First-principles data

## Ni7Ge (space group Fm-3m)
GGA-PBEsol results
net spin moment: 0.3 μ_B/atom

## LiCrBr4 (space group I-4)
GGA-PBEsol results
net spin moment: 0.0 μ_B/atom

## cubic CrRh3 (space group Pm-3m, cubic)
rMGGAC results
net spin moment: 0.5 μ_B/atom

## cubic MnHfF6 (space group Fm-3m, cubic)
TPSS results
net spin moment: 0.6 μ_B/atom

## tetragonal VNi2Pd (space group P4/mmm, tetragonal)
r²SCAN results
net spin moment: 0.3 μ_B/atom

## trigonal BaFeSeO6 (space group P312, trigonal), with the lattice vectors of BaFeTeO6
r2SCAN+rVV10 results
remark: doubtful
net spin moment: 0.2 μ_B/atom

## tetragonal HfZr2VN4 (space group I4/mmm, tetragonal)
HSE results
remark: not the ground state
net spin moment: 0.2 μ_B/atom

## cubic BaSrCaFeSe6 (space group F-43m, cubic)
HSE results
net spin moment: 0.4 μ_B/atom

## cubic Pb2MnTeO6 (space group Fm-3m, cubic), with the lattice vectors of Ba2MnTeO6
SCAN results
net spin moment: 0.5 μ_B/atom

## L12 MnNi3 (space group Pm-3m), -2% uniaxial strain along [001]
TM results
net spin moment: 1.3 μ_B/atom
expt.: unstrained MnNi3 (Cu3Au type (L1_2), Pm-3m): saturation moment per atom 1.02 μB

## tetragonal Sr2Mn2OTe2F2 (space group I4/mmm, tetragonal), with the lattice vectors of Sr2Mn2OSe2F2
GGA-PBEsol results
net spin moment: 0.0 μ_B/atom

## monoclinic CrCuTe4 (space group P2/m, monoclinic)
r²SCAN results
net spin moment: 0.5 μ_B/atom